DFT results

According to r2SCAN+rVV10, a shorted MIM capacitor with a wurtzite Al0.67Sc0.33N(0001) dielectric and Mo(110) electrodes (8 cation planes thick, ordered alloy with zigzag chains of the rarer cation, bcc Mo strained to fit the film, abrupt single-domain model, with 1/3 N removed and 1/3 O added for each outermost cation at its top interface, polarized toward the top interface, planes counted from the interface that the polarization points away from) (remark: not checked against measurements) has a cation–anion polar displacement along the film normal in cation plane 1 of 0.53 Å, a cation–anion polar displacement along the film normal in cation plane 2 of 0.49 Å, a cation–anion polar displacement along the film normal in cation plane 3 of 0.50 Å, a cation–anion polar displacement along the film normal in cation plane 4 of 0.50 Å, a cation–anion polar displacement along the film normal in cation plane 5 of 0.50 Å and a cation–anion polar displacement along the film normal in cation plane 6 of 0.50 Å.
At the r2SCAN+rVV10 level, a shorted capacitor of tetragonal (P4mm) PbTiO3 (001) on SrO-ended SrRuO3(001) and under SrO-ended SrMoO3(001) (17 cation planes thick, ending in TiO2, cubic perovskite SrRuO3 and cubic perovskite SrMoO3 strained to fit the film, abrupt single-domain model, polarized away from the top interface, reached by spontaneous reversal from the opposite polarity, planes counted from the interface that the polarization points away from) (remark: not checked against measurements) shows a cation–anion polar displacement along the film normal in cation plane 1 of 0.28 Å, a cation–anion polar displacement along the film normal in cation plane 2 of 0.31 Å, a cation–anion polar displacement along the film normal in cation plane 3 of 0.25 Å, a cation–anion polar displacement along the film normal in cation plane 4 of 0.31 Å, a cation–anion polar displacement along the film normal in cation plane 5 of 0.25 Å and a cation–anion polar displacement along the film normal in cation plane 6 of 0.32 Å.
According to r2SCAN+rVV10, (001)-oriented tetragonal P4mm PbTiO3 sandwiched between SrO-terminated SrRuO3(001) (bottom) and Pd(001) (top), with the electrodes shorted (17 cation planes thick, ending in TiO2, cubic perovskite SrRuO3 and fcc Pd strained to fit the film, abrupt single-domain model, polarized toward the top interface, planes counted from the interface that the polarization points away from) (remark: not checked against measurements) has a cation–anion polar displacement along the film normal in cation plane 1 of 0.17 Å, a cation–anion polar displacement along the film normal in cation plane 2 of 0.18 Å, a cation–anion polar displacement along the film normal in cation plane 3 of 0.16 Å, a cation–anion polar displacement along the film normal in cation plane 4 of 0.18 Å, a cation–anion polar displacement along the film normal in cation plane 5 of 0.16 Å and a cation–anion polar displacement along the film normal in cation plane 6 of 0.18 Å.